r²SCAN+rVV10//rev-vdW-DF2 run on atomic F adsorbed on Si-terminated, (111)-oriented C54-TiSi2 precovered with 17.6 × 10¹⁴ Si atoms/cm², 1.36 nm² cell (remark: the same calculation in rev-vdW-DF2 missed its lab check on clean surfaces; the surface itself rearranges; the layer rearranges into a lower form than its reference; the layer has a lower arrangement that the search missed; the search may have missed a lower arrangement of the layer) finished: adsorption energy (negative if bound) = -5.51 eV, change in adsorption energy from the clean surface (positive if weaker) = -0.66 eV
HSE06-D3//r²SCAN+rVV10 run on InMe3 adsorbed on bare monoclinic HfO2(-111), coverage 0.76 per nm², intact (remark: not checked against measurements) finished: adsorption energy (negative if bound) = -1.65 eV
rev-vdW-DF2 run on BMe3 adsorbed on TiN(111), with a full layer of NH in the places of the next N, coverage 1.08 per nm², intact (remark: not checked against measurements; an idealized termination) finished: adsorption energy (negative if bound) = -0.38 eV
r²SCAN+rVV10//rev-vdW-DF2 run on Rh(111) with adsorbed cyclo-CH2CH2CH2CH2CH2CH2CHCH (remark: the same calculation in rev-vdW-DF2 missed its lab check; the slab's lower magnetic state isn't used) finished: adsorption energy (negative if bound) = -2.05 eV, formation energy (against CH4(g) and H2(g)) = 5.68 eV
r²SCAN+rVV10 run on COS adsorbed on Si(100)-(2×1), with one OH and one H on each dimer, and every OH on the same side of the row, coverage 0.85 per nm², intact (remark: not checked against measurements; at best metastable, as a reacted form is lower in r2SCAN+rVV10) finished: adsorption energy (negative if bound) = -0.27 eV
RPA+rSE@PBEsol//r²SCAN+rVV10 run on AlMe2Cl adsorbed on 4H-SiC(000-1), with one H on each top C atom, coverage 1.02 per nm², intact (remark: not checked against measurements; counts from the monomer, though the vapour can be largely dimers) finished: adsorption energy (negative if bound) = -0.41 eV
rev-vdW-DF2 run on C2H6 on Ru(10-11) (remark: this method missed its lab check) finished: adsorption energy (negative if bound) = -0.36 eV, formation energy (against CH4(g) and H2(g)) = 0.36 eV
rev-vdW-DF2//r²SCAN+rVV10 run on MeNH2 adsorbed on bare α-Al2O3(0001), coverage 0.73 per nm², intact finished: adsorption energy (negative if bound) = -1.89 eV
r²SCAN+rVV10 run on AlMe2(OiPr) adsorbed on Ir(111), with a quarter layer of O in fcc hollows (2×2), coverage 0.98 per nm², intact (remark: not checked against measurements; counts from the monomer, though the vapour can be largely dimers; at best metastable, as a reacted form is lower in r2SCAN+rVV10) finished: adsorption energy (negative if bound) = -2.42 eV
RPBE-D3//r²SCAN+rVV10 run on SiMe3Cl adsorbed on bare α-MoO3(010), coverage 0.77 per nm², intact (remark: not checked against measurements; at best metastable, as a reacted form is lower in r2SCAN+rVV10) finished: adsorption energy (negative if bound) = -0.32 eV
optB88-vdW//rev-vdW-DF2 run on cyclo[CH(CH3)CH2CH2CH2CH2] adsorbed on Si-terminated ZrSi2(021) (axes c < a < b) (remark: the same calculation in rev-vdW-DF2 missed its lab check) finished: adsorption energy (negative if bound) = -0.61 eV, formation energy (against CH4(g) and H2(g)) = 3.42 eV
rev-vdW-DF2 run on CH4* on tetragonal MoSi2(110) (Mo/Si termination) (remark: this method missed its lab check) finished: adsorption energy (negative if bound) = -0.24 eV
RPBE-D3//r²SCAN+rVV10 run on SiH2(NMe2)2 adsorbed on α-cristobalite SiO2(101) with 4.9 single silanols per nm², coverage 0.61 per nm², intact (remark: the same calculation in r2SCAN+rVV10 missed its lab check) finished: adsorption energy (negative if bound) = -0.86 eV
rev-vdW-DF2 run on Al(N(CH3)2)(C2H5)2 adsorbed on Al/Sc-terminated Al3Sc(111) (remark: this method missed its lab check) finished: adsorption energy (negative if bound) = -1.86 eV, formation energy (against Al(s), CH4(g), NH3(g) and H2(g)) = 2.60 eV
vdW-DF2 run on HCl on Ta-ended bare θ-TaN(0001), coverage 1.12 per nm², intact (remark: the same calculation in r2SCAN+rVV10 missed its lab check; the surface is metastable, as it has a lower form; at best metastable, as a reacted form is lower in r2SCAN+rVV10) finished: adsorption energy (negative if bound) = -0.15 eV
r²SCAN+rVV10 run on BCl3 adsorbed on bare bixbyite-structured Y2O3(111), coverage 0.52 per nm², intact (remark: not checked against measurements; at best metastable, as a reacted form is lower in r2SCAN+rVV10) finished: adsorption energy (negative if bound) = -3.46 eV
ωB97M-V//r²SCAN+rVV10 run on aniline adsorbed on Si0.5Ge0.5(100), with OH on each dimer's Si and H on its Ge, on alternate sides of the row, coverage 0.82 per nm², intact (remark: not checked against measurements; one random arrangement of the alloy) finished: adsorption energy (negative if bound) = -0.79 eV
optB88-vdW//rev-vdW-DF2 run on Al(N(CH3)2)2Cl adsorbed on the Al/Ni-terminated NiAl(110) surface (remark: the same calculation in rev-vdW-DF2 missed its lab check) finished: adsorption energy (negative if bound) = -2.78 eV, formation energy (against Al(s), CH4(g), NH3(g), HCl(g) and H2(g)) = -0.92 eV
vdW-DF2 run on Co(CO)3(NO) on clean Mo(110), coverage 0.89 per nm², intact (remark: the same calculation in r2SCAN+rVV10 missed its lab check) finished: adsorption energy (negative if bound) = -3.12 eV
rev-vdW-DF2//r²SCAN+rVV10 run on AlMe3 adsorbed on a free monolayer of h-BN, coverage 0.74 per nm², intact (remark: not checked against measurements; counts from the monomer, though the vapour can be largely dimers) finished: adsorption energy (negative if bound) = -0.52 eV
r²SCAN+rVV10 run on XeF2 adsorbed on bare Pt(111), coverage 0.94 per nm², intact (remark: this method missed its lab check; a lower site may have been missed; at best metastable, as a reacted form is lower in r2SCAN+rVV10) finished: adsorption energy (negative if bound) = -0.50 eV
ωB97M-V//r²SCAN+rVV10 run on aniline adsorbed on Ge(100)-(2×1), with one Cl on each dimer atom, coverage 0.78 per nm², intact (remark: not checked against measurements) finished: adsorption energy (negative if bound) = -0.44 eV
ωB97M-V//r²SCAN+rVV10 run on SiH3(NMe2) adsorbed on fluorinated monoclinic ZrO2(-111), with 18.0 F per nm², coverage 0.75 per nm², intact (remark: not checked against measurements; the surface is metastable, as it has a lower form; a bond of the surface opens) finished: adsorption energy (negative if bound) = -0.91 eV
HSE06-D3//r²SCAN+rVV10 run on Cl-adsorbed freestanding monolayer WS2, coverage 0.72 per nm² (remark: not checked against measurements) finished: adsorption energy (negative if bound) = -0.78 eV, adsorption energy (against half a free Cl2 molecule) = 0.54 eV